Simulation summary

Compound; Space group; Case; Theory; Remark; Calculated electronic band gap [eV]
La₂GeMoN₄; P-6m2, hexagonal; -; GGA-PBE; -; 0.00
In5GaPAs5; P3m1; -0.75% biaxial strain in the (0001) plane; BLYP; -; 0.00
CdHg₂Te₃; Cm, monoclinic; -; r2SCAN meta-GGA; doubtful: so small a gap may close between the k-points; 0.04
monoclinic soda ash; -; -; r2SCAN meta-GGA; -; 4.84